Relaxed structures from a DFT study of N on O's site near the interface of Al2O3 on Al0.25Ga0.75N(0001)

They can include metastable forms and reference structures, such as a clean host or a free molecule. Learned potentials proposed many of the starting structures, and made any amorphous part.

A periodic cell (Al71Ga56H4N76O78, net moment 1 μB), relaxed in HSE06:
285
Lattice="11.4785 0 0 -0.4415 11.47 0 -0.3357 -0.4538 23.5157" pbc="T T T"
N 3.486 0.889 0.021
N 5.572 3.178 0.053
N 2.525 4.002 0.122
N 10.945 4.797 0.111
N 7.838 5.502 0.081
N 0.801 10.098 0.072
N 0.352 1.686 0.206
N 8.718 2.396 0.162
N 4.708 6.293 0.204
N 6.91 8.601 0.206
N 6.528 0.167 0.33
N 1.733 7.085 0.288
N 10.043 7.848 0.326
N 3.94 9.335 0.261
N 9.11 10.922 0.331
Al 5.167 1.461 0.735
Ga 2.178 2.183 0.727
Ga 7.342 3.715 0.693
Ga 10.471 3.01 0.752
Ga 4.316 4.467 0.768
Ga 1.216 5.258 0.804
Ga 9.572 6.003 0.805
Ga 6.53 6.767 0.784
Al 3.484 7.576 0.85
Ga 2.562 10.63 0.768
Ga 10.951 11.343 0.811
Al 8.278 0.717 0.889
Ga 0.358 8.358 0.86
Ga 8.664 9.095 0.897
Al 5.654 9.844 0.874
N 5.163 1.396 2.68
N 2.147 2.172 2.704
N 10.509 2.973 2.707
N 7.392 3.728 2.692
N 4.308 4.494 2.73
N 6.515 6.801 2.741
N 3.393 7.563 2.738
N 2.545 10.672 2.728
N 8.235 0.683 2.767
N 1.233 5.305 2.759
N 9.607 6.017 2.763
N 0.388 8.311 2.8
N 8.719 9.091 2.816
N 5.651 9.894 2.758
N 10.942 11.374 2.755
Al 6.495 0.186 3.344
Al 3.436 0.935 3.341
Ga 5.631 3.197 3.321
Ga 2.543 3.979 3.345
Ga 0.358 1.701 3.355
Ga 8.729 2.478 3.354
Ga 10.943 4.75 3.381
Ga 7.826 5.506 3.357
Ga 4.746 6.286 3.355
Al 1.676 7.046 3.376
Ga 10.062 7.808 3.384
Ga 6.947 8.581 3.406
Ga 3.86 9.368 3.352
Ga 0.802 10.12 3.401
Ga 9.157 10.89 3.395
N 6.517 0.181 5.245
N 3.4 0.899 5.258
N 0.308 1.724 5.314
N 8.779 2.478 5.315
N 5.64 3.216 5.281
N 2.54 3.978 5.299
N 10.923 4.708 5.341
N 7.808 5.546 5.312
N 4.79 6.316 5.313
N 1.661 7.036 5.276
N 10.031 7.839 5.335
N 3.835 9.388 5.303
N 0.821 10.129 5.346
N 9.169 10.84 5.348
N 6.985 8.564 5.358
Ga 8.282 0.682 5.925
Ga 5.172 1.431 5.901
Ga 2.092 2.195 5.945
Al 10.5 2.96 5.946
Ga 7.411 3.735 5.916
Ga 4.316 4.508 5.89
Ga 1.219 5.255 5.949
Ga 9.601 6.027 5.921
Al 6.527 6.807 5.909
Ga 3.425 7.583 5.916
Ga 0.344 8.329 5.936
Al 8.731 9.087 5.931
Ga 5.628 9.87 5.914
Al 2.547 10.633 5.926
Ga 11.385 -0.079 5.962
N 4.268 4.497 7.832
N 6.532 6.809 7.798
N 8.752 9.1 7.828
N 2.565 10.609 7.826
N -0.059 -0.049 7.92
N 8.283 0.707 7.884
N 5.158 1.447 7.853
N 2.057 2.229 7.923
N 10.498 2.907 7.858
N 7.436 3.702 7.869
N 1.25 5.228 7.926
N 9.617 6.013 7.863
N 3.431 7.624 7.869
N 0.347 8.317 7.886
N 5.584 9.878 7.862
Ga 5.626 3.237 8.437
Ga 4.757 6.3 8.413
Ga 6.96 8.62 8.437
Ga 6.5 0.194 8.5
Ga 3.394 0.923 8.508
Al 0.329 1.691 8.542
Al 8.748 2.451 8.457
Al 2.571 3.972 8.478
Ga 10.906 4.72 8.503
Ga 7.84 5.525 8.466
Ga 1.678 7.054 8.506
Ga 10.057 7.795 8.504
Al 3.856 9.38 8.467
Ga 0.808 10.096 8.535
Ga 9.194 10.888 8.499
N 8.777 2.473 10.341
N 4.769 6.28 10.333
N 5.603 3.272 10.374
N 2.652 3.982 10.39
N 7.811 5.539 10.415
N 6.939 8.7 10.372
N 3.854 9.415 10.365
N 9.215 10.885 10.447
N 6.461 0.207 10.462
N 3.367 0.893 10.479
N 0.303 1.683 10.494
N 10.875 4.701 10.475
N 1.694 7.03 10.481
N 10.062 7.761 10.452
N 0.85 10.045 10.501
Ga 7.405 3.718 10.914
Ga 1.234 5.201 10.89
Ga 5.124 1.515 11.023
Al 10.457 2.934 11.04
Al 4.384 4.563 10.984
Ga 6.504 6.868 10.958
Ga 3.496 7.598 10.97
Ga 8.748 9.109 10.999
Al 5.594 9.909 10.986
Ga 8.282 0.691 11.053
Ga 2.085 2.232 11.063
Ga 0.34 8.256 11.143
Al 2.553 10.602 11.108
Ga -0.059 -0.183 11.181
Ga 9.538 6.012 11.169
H 8.32 0.721 12.593
O 7.337 3.367 12.746
O 4.738 4.761 12.75
O 1.155 4.989 12.72
O 6.606 7.35 12.722
O 5.332 9.906 12.727
O 4.741 2.02 12.842
O 3.881 7.479 12.772
O 9.075 8.959 12.821
O 10.407 2.977 12.866
O 2.592 10.783 12.904
O 1.88 2.427 12.988
O 9.006 6.113 13.005
O 0.238 7.873 13.047
O -0.239 10.727 12.988
Al 5.694 3.381 13.623
Al 8.163 7.648 13.556
Al 8.757 2.848 13.746
Al 0.514 3.559 13.664
Al 5.327 8.293 13.692
Al 3.997 6.04 13.796
Al 0.838 6.371 13.785
Al 4.164 10.733 13.834
Al 10.581 9.193 13.943
Al 3.33 2.156 13.979
Al 1.143 11.148 14.187
O 8.699 1.278 14.62
O -0.364 5.36 14.599
O 2.413 6.167 14.648
O 5.554 0.396 14.812
O 4.155 3.523 14.84
Al 9.334 5.705 14.792
O 6.973 8.56 14.753
O 5.11 6.779 14.911
O 4.25 9.304 14.867
O 3.112 0.677 14.985
O 9.028 3.955 15.045
O 9.594 7.6 14.989
O 0.451 0.797 15.065
O 6.701 2.907 15.077
O 0.749 9.645 15.123
O 9.486 10.193 15.114
Al 10.177 0.445 15.256
Al 7.054 1.081 15.43
O 0.841 3.351 15.398
O 7.526 5.85 15.534
Al 8.017 9.538 15.836
Al 6.515 7.238 16.006
Al 7.507 4.135 16.177
Al 4.525 0.747 16.349
Al -0.118 4.74 16.327
Al 2.36 6.344 16.42
O 7.281 11.007 16.402
Al 0.553 1.931 16.555
Al 4.354 3.853 16.582
Al 4.033 9.024 16.556
O 2.516 8.096 16.728
O 10.317 1.285 16.775
O 9.75 5.687 16.821
Al 0.99 9.103 16.771
O 0.746 6.134 16.873
Al 9.643 7.466 16.91
O 6.16 1.331 17.029
O 7.99 8.173 16.98
O 3.82 2.257 17.124
O 5.932 4.407 17.222
O 5.313 7.941 17.224
O 3.275 5.108 17.287
O 10.806 8.768 17.302
O 3.956 10.657 17.295
O -0.204 3.413 17.555
O 8.496 3.696 17.661
Al 7.169 0.281 17.924
O 1.514 1.331 17.997
Al 9.615 2.379 17.951
O 1.564 9.805 18.358
O 8.493 1.095 18.646
Al 9.081 5.236 18.558
Al 3.255 2.231 18.799
O 9.721 7.099 18.87
Al 5.068 7.585 18.949
Al 5.878 4.535 19.039
Al 10.283 9.214 18.974
Al 1.523 -0.083 19.098
O 5.9 10.707 19.084
O 2.102 3.592 19.212
Al 2.927 5.218 19.244
O 8.686 10.013 19.238
Al 4.08 10.57 19.21
O -0.632 10.926 19.173
Al 0.275 3.359 19.339
O 4.651 5.919 19.305
O 3.739 8.733 19.259
O 1.69 6.565 19.352
O 3.394 0.525 19.466
O 10.556 2.058 19.478
O 4.776 3.185 19.518
O 10.635 4.835 19.514
Al 1.94 8.369 19.525
Al 9.847 0.39 19.57
O 7.517 5.097 19.562
Al -0.176 6.569 19.69
Al 7.103 9.615 19.74
O 6.491 8.023 19.818
O 0.114 8.426 19.947
O 1.578 -0.336 21.018
O 6.705 2.001 21.23
O 0.542 3.519 21.219
O 3.038 5.038 21.172
O 3.973 10.532 21.191
O 9.287 0.524 21.295
O 2.034 8.598 21.344
O 3.4 2.201 21.432
Al 5.21 2.845 21.415
O 5.767 4.648 21.426
O 8.932 3.736 21.477
Al 7.565 4.981 21.498
O 10.875 6.29 21.463
O 7.204 9.704 21.509
Al 3.176 0.377 21.551
N 7.996 6.805 21.617
O 4.793 7.565 21.6
O 10.04 9.218 21.63
Al 0.472 9.534 21.634
Al 10.585 4.468 21.702
Al 8.323 2.022 21.781
Al 2.233 3.556 21.752
Al 4.464 5.809 21.849
Al 6.582 8.019 21.778
Al 3.651 8.929 21.91
Al 9.683 7.468 22.009
Al 8.737 10.39 22.027
H 0.01 1.211 22.703
H 6.224 -0.31 22.822
H 1.358 6.653 22.784

A periodic cell (Al71Ga56H4N76O78, charge -1), relaxed in HSE06:
285
Lattice="11.4785 0 0 -0.4415 11.47 0 -0.3357 -0.4538 23.5157" pbc="T T T"
N 3.487 0.89 0.024
N 5.569 3.173 0.064
N 2.525 4.004 0.126
N 10.941 4.799 0.122
N 7.824 5.464 0.143
N 0.812 10.1 0.085
N 0.351 1.687 0.215
N 8.715 2.391 0.172
N 4.714 6.29 0.211
N 6.904 8.609 0.236
N 6.527 0.166 0.341
N 1.741 7.085 0.298
N 3.943 9.334 0.263
N 9.113 10.92 0.34
N 10.075 7.855 0.365
Al 5.168 1.459 0.736
Ga 2.178 2.184 0.725
Ga 7.339 3.709 0.715
Ga 10.464 3.014 0.752
Ga 4.321 4.469 0.769
Ga 1.211 5.261 0.804
Ga 9.553 6.016 0.795
Ga 6.55 6.769 0.779
Al 3.493 7.574 0.849
Ga 2.567 10.628 0.766
Ga 10.951 11.337 0.811
Al 8.28 0.711 0.89
Ga 0.367 8.359 0.871
Ga 8.667 9.079 0.892
Al 5.659 9.839 0.879
N 5.162 1.394 2.687
N 2.147 2.171 2.707
N 10.508 2.971 2.714
N 7.389 3.713 2.723
N 4.309 4.491 2.737
N 3.396 7.561 2.743
N 2.548 10.672 2.733
N 8.236 0.679 2.773
N 1.234 5.304 2.765
N 9.608 6.015 2.774
N 6.515 6.8 2.754
N 0.399 8.312 2.819
N 8.722 9.09 2.825
N 5.648 9.896 2.77
N 10.944 11.373 2.761
Al 6.495 0.185 3.345
Al 3.436 0.933 3.341
Ga 5.628 3.193 3.328
Ga 2.542 3.978 3.343
Ga 0.358 1.7 3.352
Ga 8.731 2.471 3.36
Ga 10.941 4.75 3.377
Ga 7.827 5.502 3.35
Ga 4.751 6.285 3.353
Al 1.681 7.045 3.379
Ga 10.066 7.806 3.376
Ga 6.949 8.579 3.401
Ga 3.861 9.367 3.352
Ga 0.806 10.12 3.402
Ga 9.159 10.885 3.391
N 6.517 0.181 5.25
N 3.4 0.898 5.262
N 0.309 1.722 5.317
N 8.781 2.474 5.325
N 5.637 3.214 5.291
N 2.539 3.976 5.302
N 10.924 4.705 5.346
N 7.808 5.543 5.317
N 4.79 6.314 5.318
N 1.664 7.033 5.282
N 10.033 7.838 5.338
N 3.834 9.387 5.308
N 6.985 8.563 5.362
N 0.822 10.13 5.352
N 9.17 10.839 5.352
Ga 8.284 0.679 5.924
Ga 5.171 1.429 5.902
Ga 2.092 2.193 5.943
Al 10.502 2.958 5.946
Ga 7.412 3.734 5.913
Ga 4.314 4.507 5.89
Ga 1.218 5.252 5.948
Ga 9.601 6.026 5.915
Al 6.529 6.806 5.905
Ga 3.427 7.581 5.915
Ga 0.344 8.327 5.932
Al 8.732 9.084 5.927
Ga 5.63 9.867 5.91
Al 2.547 10.632 5.926
Ga 11.385 -0.08 5.96
N 4.267 4.496 7.834
N 6.532 6.808 7.798
N 8.752 9.099 7.828
N 2.565 10.608 7.828
N -0.059 -0.05 7.922
N 8.283 0.705 7.887
N 5.157 1.445 7.856
N 2.056 2.228 7.925
N 10.499 2.905 7.86
N 7.436 3.7 7.871
N 1.25 5.226 7.928
N 9.617 6.012 7.863
N 3.432 7.623 7.871
N 0.348 8.316 7.885
N 5.584 9.877 7.862
Ga 5.625 3.236 8.434
Ga 4.758 6.299 8.411
Ga 6.96 8.619 8.434
Ga 6.499 0.192 8.499
Ga 3.393 0.922 8.508
Al 0.329 1.69 8.541
Al 8.748 2.45 8.454
Al 2.57 3.97 8.477
Ga 10.906 4.719 8.502
Ga 7.84 5.524 8.462
Ga 1.678 7.054 8.503
Ga 10.057 7.793 8.5
Al 3.856 9.379 8.465
Ga 0.807 10.094 8.532
Ga 9.194 10.886 8.497
N 8.776 2.472 10.338
N 4.77 6.279 10.332
N 5.601 3.27 10.371
N 2.652 3.98 10.388
N 7.81 5.538 10.412
N 10.062 7.76 10.449
N 6.938 8.701 10.369
N 3.854 9.415 10.362
N 9.214 10.883 10.446
N 6.46 0.207 10.461
N 3.364 0.892 10.478
N 0.302 1.681 10.493
N 10.875 4.699 10.474
N 1.694 7.03 10.477
N 0.849 10.043 10.499
Ga 7.403 3.717 10.908
Ga 1.234 5.202 10.886
Ga 5.121 1.513 11.021
Al 10.457 2.933 11.039
Al 4.383 4.561 10.981
Ga 6.504 6.869 10.956
Ga 3.496 7.599 10.965
Ga 8.747 9.107 10.998
Al 5.593 9.909 10.986
Ga 8.282 0.69 11.05
Ga 2.082 2.232 11.066
Ga 0.34 8.254 11.143
Al 2.552 10.6 11.105
Ga -0.06 -0.185 11.182
Ga 9.537 6.011 11.17
H 8.321 0.72 12.589
O 7.329 3.359 12.736
O 4.738 4.759 12.746
O 1.164 4.993 12.713
O 6.608 7.356 12.718
O 5.329 9.913 12.726
O 4.734 2.016 12.838
O 3.886 7.484 12.765
O 9.076 8.956 12.818
O 10.402 2.974 12.861
O 2.588 10.778 12.899
O 1.872 2.431 12.986
O 9.005 6.112 13.001
O 0.241 7.868 13.043
O -0.241 10.723 12.986
Al 5.689 3.375 13.622
Al 8.165 7.646 13.558
Al 8.748 2.841 13.741
Al 0.5 3.576 13.669
Al 5.33 8.299 13.694
Al 4.002 6.044 13.788
Al 0.841 6.368 13.787
Al 4.159 10.739 13.836
Al 3.321 2.154 13.977
Al 10.579 9.183 13.951
Al 1.139 11.143 14.185
O 8.7 1.271 14.615
O -0.364 5.33 14.573
O 2.421 6.169 14.637
O 6.976 8.566 14.748
O 5.556 0.397 14.812
O 4.153 3.515 14.836
Al 9.335 5.701 14.795
O 5.117 6.782 14.898
O 4.248 9.307 14.864
O 3.115 0.669 14.975
O 9.02 3.953 15.029
O 9.612 7.6 14.976
O 0.453 0.793 15.066
O 6.704 2.901 15.065
O 0.744 9.638 15.115
O 9.482 10.196 15.109
Al 10.179 0.446 15.258
Al 7.057 1.078 15.433
O 0.847 3.348 15.398
O 7.523 5.85 15.518
Al 8.018 9.539 15.843
Al 6.519 7.239 16.005
Al 7.503 4.133 16.171
Al -0.118 4.742 16.325
Al 4.529 0.75 16.354
Al 2.361 6.355 16.41
O 7.282 11.008 16.408
Al 0.558 1.933 16.561
Al 4.341 3.853 16.58
Al 4.029 9.031 16.557
O 2.513 8.106 16.715
O 10.319 1.298 16.768
O 9.75 5.681 16.79
O 0.733 6.168 16.816
Al 0.981 9.106 16.772
Al 9.661 7.463 16.915
O 6.165 1.336 17.027
O 7.996 8.159 16.962
O 3.815 2.255 17.124
O 5.922 4.403 17.203
O 5.302 7.937 17.205
O 3.256 5.105 17.272
O 10.793 8.798 17.293
O 3.959 10.663 17.294
O -0.189 3.423 17.559
O 8.508 3.693 17.634
Al 7.172 0.289 17.933
O 1.516 1.323 17.992
Al 9.62 2.384 17.953
O 1.558 9.808 18.352
O 8.499 1.106 18.645
Al 9.065 5.245 18.56
Al 3.26 2.233 18.809
O 9.747 7.102 18.82
Al 5.054 7.588 18.937
Al 5.875 4.536 19.032
Al 10.268 9.214 18.98
Al 1.516 -0.086 19.102
O 5.895 10.738 19.096
O 2.101 3.593 19.216
O 3.723 8.736 19.244
O 8.673 10.026 19.236
Al 4.082 10.571 19.222
O -0.64 10.929 19.177
Al 2.922 5.223 19.254
O 4.64 5.917 19.281
O 1.678 6.564 19.338
Al 0.269 3.376 19.352
O 3.391 0.525 19.468
O 10.563 2.062 19.477
O 4.775 3.183 19.513
O 10.622 4.845 19.512
O 7.505 5.072 19.512
Al 1.931 8.37 19.528
Al 9.843 0.394 19.582
Al -0.193 6.579 19.715
O 6.453 8.066 19.776
Al 7.09 9.632 19.763
O 0.111 8.432 19.943
O 1.578 -0.343 21.02
O 6.692 1.963 21.24
O 0.538 3.54 21.224
O 3.049 5.043 21.175
O 3.968 10.526 21.19
O 9.286 0.53 21.304
O 2.04 8.593 21.346
O 3.398 2.204 21.433
Al 5.224 2.852 21.419
O 5.783 4.648 21.421
O 8.92 3.749 21.483
Al 7.592 5.083 21.498
O 10.897 6.301 21.483
O 7.202 9.708 21.524
Al 3.176 0.375 21.552
N 8.035 6.822 21.599
O 4.816 7.557 21.601
O 10.055 9.223 21.649
Al 0.462 9.522 21.644
Al 10.57 4.488 21.713
Al 8.311 2.038 21.788
Al 2.234 3.564 21.754
Al 6.667 7.964 21.766
Al 4.486 5.811 21.855
Al 3.67 8.913 21.907
Al 9.621 7.438 22.026
Al 8.742 10.382 22.03
H 0.004 1.21 22.711
H 6.231 -0.318 22.832
H 1.351 6.656 22.796
